First-principles data

gaseous AsOI, name: iodooxoarsenic / ωB97M-V//ωB97X-D3(BJ) / change in the cation's energy on relaxing from the neutral's geometry: -0.39 eV / change in the anion's energy on relaxing from the neutral's geometry: -0.29 eV
gaseous Mo(CO)5(PH3), name: pentacarbonyl(phosphine)molybdenum / ωB97M-V//ωB97X-D3(BJ) / change in the cation's energy on relaxing from the neutral's geometry: -0.36 eV